Calculations on a pair of neutral Mo and Pt atoms in vacuum (lowest-energy electronic state found) with scalar-relativistic r²SCAN yield a splitting between the two lowest-energy electron configurations found (R = 1.5 Å) of 0.33 eV, a splitting between the two lowest-energy electron configurations found (R = 1.6 Å) of 0.06 eV, a splitting between the two lowest-energy electron configurations found (R = 1.8 Å) of 0.66 eV, a splitting between the two lowest-energy electron configurations found (R = 2 Å) of 0.47 eV and a splitting between the two lowest-energy electron configurations found (R = 2.2 Å) of 0.26 eV. Calculations on the reaction O-SiPh(OMe)2* + H2O → O-Si(OH)(OMe)2* + C6H6 (co-reactant's ligand exchange; following O-H* + SiPh(OMe)3 → O-SiPh(OMe)2* + MeOH; the grafted Si is bonded to one O of the surface) on α-cristobalite SiO2(101) with 4.9 single silanols per nm² (1.63 nm² cell) with RPBE//r²SCAN+rVV10 (remark: r2SCAN+rVV10 missed its lab check on barriers) yield an activation barrier relative to the adsorbed state of 2.20 eV, a transition state energy with respect to the isolated reactants of 2.02 eV and a reverse barrier height with respect to the products in their adsorbed state of 2.76 eV. With GGA-PBEsol, we obtain for 5-atom Ti nanocluster on ML h-BN (unreacted with the surface) (remark: the same calculation in r2SCAN+rVV10 missed its lab check) an energy of the heaped or upright form less the flat-lying form of 0.10 eV. With r²SCAN, we obtain for Ge (Fd-3m) (under a constant hydrostatic tension of 2 GPa, in shear on (111) along [11-2], other stresses relaxed, stress and strain counted from the hydrostatic state) a separation of the neighboring germanium atoms pulled apart most when sheared to 38.5% strain of 2.585 Å and a separation of the neighboring germanium atoms pulled apart most when sheared to 42% strain of 2.594 Å. Calculations on a free-standing (110) film of 6 cation layers cut from α-PbO2-type (Pbcn) SnO2 (indexed on a 4.7 × 5.7 × 5.2 Å cell, bare) with PBEsol on r²SCAN+rVV10 geometries (remark: not checked against measurements) yield a γ_surf (mean of both faces) of 1.3 J/m^2, a relative energy with respect to the bulk rutile phase (P42/mnm) of 315.0 meV per cation, a bulk energy difference ΔE (parent crystal minus P42/mnm rutile) of 42.4 meV per cation and a vacuum-level difference ΔE_vac between the two sides (absolute value) of 0.00 eV. With detailed balance with unit sticking on RPBE//rev-vdW-DF2, we obtain for SiH₃OH adsorbed on the Mo(321) surface (remark: the same calculation in rev-vdW-DF2 missed its lab check on binding energies; some starts fell apart, so it may be short-lived) a log10 k_des (s⁻¹) at 200 °C of 0.4, a log10 k_des (s⁻¹) at 300 °C of 3.4 and a log10 k_des (s⁻¹) at 400 °C of 5.5. With PBE0-D3(BJ), we obtain for the gas-phase reaction Sc(NMe2)3 → Sc(NMe2)2 + NMe2 (remark: not checked against measurements) a reaction enthalpy for bond cleavage at 298 K of 346.4 kJ/mol and an entropy of reaction at 298 K and 1 bar of 193 J/(mol K). With HSE, we obtain for the hydrogen interstitial complexed with the fluorine interstitial (Hᵢ–Fᵢ) in ZnGaInO₄ (P2/m) (Ga and Zn ordered in rows, charge +1, spin 1/2, about C1 symmetry, nucleus: F with 2 Zn at 1.96 to 1.99 Å, 1 Ga at 2.02 Å and 1 H at 2.08 Å, part of the defect, 4.31 Å from the atom with the most spin) (remark: a lower, rearranged state exists) a N↑ − N↓ in the atom's Voronoi cell of 0.012 electrons and a p-orbital spin population in the atom's PAW sphere of 0.012 electrons. Calculations on an O vacancy with added F (charge +1; 0.9 Å into the amorphous Al2O3 from the interface; nearest its centre are F at 0.0 Å, Al at 1.8 Å and Al at 1.8 Å) in a stack of amorphous Al2O3 on β-Ga2O3(-201) with PBEsol on HSE06 geometries (remark: atoms' shifts narrowly missed their lab check; one small model of the interface; the glass has partly ordered) yield a defect-induced O 1s BE shift without final-state effects (one atom 2.8 Å from the defect center, higher signed value of the 2 site types there) of 0.51 eV, an initial-state shift in the 2p binding energy of one aluminum atom caused by the defect centered 3.0 Å away of 0.48 eV, an initial-state shift in the 1s binding energy of one oxygen atom caused by the defect centered 3.0 Å away of 0.39 eV, an average initial-state O 1s BE shift due to the defect for the 2 atoms in the lower-valued of 2 groups 3.1 Å from its center of 0.50 eV, a defect-induced O 1s BE shift without final-state effects (one atom 3.1 Å from the defect center, higher signed value of the 2 site types there) of 0.61 eV and an initial-state shift in the 1s binding energy of one oxygen atom caused by the defect centered 3.2 Å away of 0.37 eV. With B3LYP-D4/C-PCM with no outer waters, we obtain for the [Al(C₂O₄)₃]³⁻ trianion in the aqueous phase (octahedral, singlet, ligand bound by 6 carboxyl O; ligand, in any protonation state: oxalate) a vibrational ZPE of 215.1 kJ/mol and an Al coordination number of 6. Calculations on the reaction Ir(Me-amd)(CO)2* → Ir(CO)2* + Me-amd* on Si-terminated IrSi(011) (axes b < a < c) (Me-amd: N,N'-dimethylacetamidinate) with harmonic transition-state theory on rev-vdW-DF2 (remark: this method missed its lab check on barriers) yield a log10 of the forward rate constant in s⁻¹ at 200 °C of 10.3, a log10 of the forward rate constant in s⁻¹ at 300 °C of 10.7, a log10 of the forward rate constant in s⁻¹ at 400 °C of 11.0, a log₁₀(k_−1/s⁻¹), reverse step, per site with θ = 1 for each reacting adsorbate, T = 300 °C of 2.0 and a log10 of the reactive sticking probability at 300 °C of 0.0. Calculations on gaseous Te(CF3)⁺ (triplet, cation of: (trifluoromethyl)tellurium) with ωB97X-D3(BJ) yield a ZPE of 0.377 eV, a lowest vibrational frequency in the harmonic approximation of 202 cm^-1 and a highest normal-mode frequency (harmonic) of 1282 cm^-1.